First-principles data

DFT-r2SCAN gives As on Ge's site next to C on Ge's site in diamond-cubic Ge (Fd-3m) (net spin 1 μB at charge 0 and 0 μB at charge -1) (remark: the pair isn't bound at some charges; from an extrapolated curve; such barriers missed their lab check, and real ones can be far lower) a classical h⁺ capture barrier (CCD curve crossing, q_initial = -1) of 0.23 eV.

DD-PBE0 on HSE06 geometries gives a Sn dopant on a Hf site neighboring Li in an interstitial position in monoclinic HfO2 (charge 0, spin 1/2, about C1 symmetry, nucleus: O with 3 Hf at 2.11 to 2.24 Å and 1 Sn at 2.20 Å, 2.2 Å from the atom with the most spin) (remark: this charge is never the stable one) an a_iso(¹⁷O) of -67.8 MHz, an anisotropic part b of the ¹⁷O hyperfine interaction (A∥ = a_iso + 2b) of -7.90 MHz, an electric quadrupole interaction constant eQV_zz/h of O-17 of -1.77 MHz and a net unpaired spin inside the atomic Voronoi polyhedron of 0.061 electrons.

DFT-r2SCAN gives a (01-11)-oriented surface of rhombohedral Al2O3 (No. 167) (corundum-type structure, 11.8 Å slab, relaxed in the 1×1 cell, a corrugated cut whose sides interlock by 0.44 Å, with O outermost on both sides, for the O atom 0.89 Å below the outermost atom) (remark: may depend on the slab's thickness) a z − z_bulk (z along the outward surface normal) of 0.17 Å, a displacement parallel to the surface from the ideal bulk site of 0.20 Å, a q_Bader of -1.62 e and a shortest oxygen-aluminum distance of 1.689 Å.

r2SCAN with HSE06 band edges gives a Rh dopant on a Ti site in rhombohedral O6Pb2TiZr (No. 160) (remark: a further charge may be stable) an upper limit of the stable charge-state range of 2 e.

rev-vdW-DF2 predicts that the reaction Ru(PhEt)* + O* → Ru* + cyclo[C(CH2CH3)CH(O)CHCHCHCH]* on Ru(10-11) (PhEt: ethylbenzene) (remark: this method missed its lab check; the saddle is only one stage's, and another may be higher; DFT didn't follow the whole path) has an energy barrier measured from the isolated adsorbed reactants of 2.41 eV.

PBE0-D3(BJ) on r2SCAN+rVV10 geometries predicts that the reaction Si-O + NH3 → Si-NH2 + H-O of one molecule with one Si-O bond in Zn2SiO4 with an amorphous structure (single typical site, bond length 1.63 Å, target Si coordination: 4 O, leaving O coordination: 1 Si and 2 Zn, angles to the bond at O: 124°, 129°) (remark: a learned potential made the glass) has a computed Eg (Γ point, unreacted cell without the molecule) of 4.79 eV and a computed HOMO–LUMO gap of the reactant-complex cell at Γ of 4.72 eV.

detailed balance with unit sticking on optB88-vdW//rev-vdW-DF2 predicts that Al(acac)(CH3)2 adsorbed on Al/Ru-terminated RuAl(110) (acac: acetylacetonate) (remark: the same calculation in rev-vdW-DF2 missed its lab check on binding energies) has a log10 of the thermal desorption rate constant k_des in s⁻¹ at 200 °C of -3.6, a log10 of the thermal desorption rate constant k_des in s⁻¹ at 300 °C of 0.7 and a log10 of the thermal desorption rate constant k_des in s⁻¹ at 400 °C of 3.6.

ωB97M-V/C-PCM//B3LYP-D4 gives the Ge-H bond cleavage of cluster GeH2(SiH3)-H (SiGe model) by F⁻(aq) with NH4⁺(aq) (direct mechanism with no adduct intermediate, 3 additional explicit waters, preformed etchant complex at 1 mol/L) (remark: this method missed its lab check) a relative Gibbs energy of the pre-reactive complex (25 °C, separated reactants as zero) of 46.7 kJ/mol, a free energy change at 25 °C from the separate reactants to the transition state for Ge-F bond making, Ge-H bond breaking and H transfer of 147.5 kJ/mol and a ΔG(separated reactants → product complex) at 25 °C of 41.5 kJ/mol.

r2SCAN ΔSCF on HSE06 geometries predicts that an O atom (bonded to 2 Si at 1.62 Å with an angle of 138°; 2.2 Å from the defect's centre; 1.8 Å into the amorphous SiO2 from the interface) at a Si dangling bond (backed by two O and one Si) with added Cl (charge 0; 1.8 Å into the amorphous SiO2 from the interface) in a stack of SiO2/strained-Si0.75Ge0.25(110) (in-plane lattice constant of Si) (remark: atoms' shifts narrowly missed their lab check; one small model of the interface) has an O 1s chemical shift from the average binding energy in the bulk-like region of the amorphous SiO2 in the absence of the defect of -0.44 eV.

transition-state theory on r2SCAN+rVV10 gives the reaction Hf-O + H2 → Hf-H + H-O of one molecule with one Hf-O bond in amorphous Hf2Si2O5N2 (at one 2.33 Å bond picked as typical, with the attacked Hf bonded to 5 O and 2 N, and the leaving O to 1 Si and 2 Hf at angles of 87° and 108° to the bond) (remark: not checked against measurements; a learned potential made the glass; may be several orders of magnitude too high; the search is unsure in glasses with a metal; includes the molecule's move from another atom, where it may react more easily; the attacked bond doesn't fully break; no tunnelling or back reaction) a log10 of the rate constant in s⁻¹ from the pre-reaction complex at 25 °C of -9.4.

RPBE//rev-vdW-DF2 gives chd adsorbed on Rh(111) precovered with 9.9 F per nm² (1.01 nm² cell, chd: 1,3-cyclohexadiene) (remark: the same calculation in rev-vdW-DF2 missed its lab check on clean surfaces) a ΔE_ads (negative for stable adsorption) of -0.38 eV and a coverage-induced change in adsorption energy from the clean surface (positive if weaker) of 0.32 eV.

G0W0@ωB97X-D3(BJ)//ωB97X-D3(BJ) predicts that gaseous GaH2(NEtMe) (name: (ethylmethylamido)dihydridogallium) (remark: not checked against measurements) has an ionization energy of occupied level 2, counted from the highest, degenerate levels grouped of 11.1 eV, an ionization energy of occupied level 3, counted from the highest, degenerate levels grouped of 11.2 eV, an ionization energy of occupied level 4, counted from the highest, degenerate levels grouped of 12.5 eV, an ionization energy of occupied level 5, counted from the highest, degenerate levels grouped of 13.0 eV, an ionization energy of occupied level 6, counted from the highest, degenerate levels grouped of 13.8 eV and an ionization energy of occupied level 7, counted from the highest, degenerate levels grouped of 14.8 eV.